Relaxed structures from a DFT study of an α-In2Se3-type monolayer of In2Se3; at +4% biaxial strain

They can include metastable forms, forms that only their symmetry keeps from distorting, and reference structures, such as a clean host or a free molecule. Many lattices were held, and may come from another functional.

A free-standing sheet (2 In and 3 Se atoms), relaxed in r2SCAN+rVV10:
5
Lattice="3.6306 -2.0962 0 3.6306 2.0962 0 0 0 21" pbc="T T F"
Se 6.005 0.098 7.365
In 1.134 0.033 8.574
Se 2.959 0.248 10.5
In 5.864 -0.16 12.426
Se 0.981 -0.219 13.635

A free-standing sheet (2 In and 3 Se atoms), relaxed in r2SCAN:
5
Lattice="3.6504 -2.1075 0 3.6504 2.1075 0 0 0 21" pbc="T T F"
Se 6.268 0.395 7.251
In 1.347 0.374 8.429
Se 2.872 0.309 10.5
In 5.704 -0.51 12.571
Se 4.495 1.54 13.749

A free-standing sheet (2 In and 3 Se atoms), relaxed in PBEsol:
5
Lattice="3.624 -2.0923 0 3.624 2.0923 0 0 0 21" pbc="T T F"
Se 5.95 0.044 7.399
In 1.092 -0.027 8.615
Se 2.981 0.232 10.5
In 5.884 -0.096 12.385
Se 1.004 -0.154 13.601

A free-standing sheet (2 In and 3 Se atoms), relaxed in LDA:
5
Lattice="3.5885 -2.0718 0 3.5885 2.0718 0 0 0 21" pbc="T T F"
Se 5.873 0.023 7.432
In 1.066 -0.044 8.642
Se 2.97 0.219 10.5
In 5.834 -0.073 12.358
Se 1.003 -0.125 13.568
